Calculated properties

* YSc2AlO6 (space group R3, No. 146): MACE-MPA-0+D3(BJ) (machine-learned potential) second-order elastic constant C44 81.25 GPa, highest Γ-point phonon frequency of the simulation cell 649.4 cm⁻¹, mixing energy relative to YAl3O6 and YSc3O6 in the R3 structure 45.31 meV per atom, VRH Poisson's ratio 0.303, aggregate compressional wave velocity VP 8.078 km s⁻¹, isotropic aggregate VS 4.297 km s⁻¹